Calculated properties

At the DFT-HSE06 level, Zn2Cd2Mg2SeS5 in P1 shows a theoretical E_g of 2.96 eV.
According to DFT-PBEsol, CdPdRhSc in F-43m has an enthalpy of formation of -0.67 eV/atom.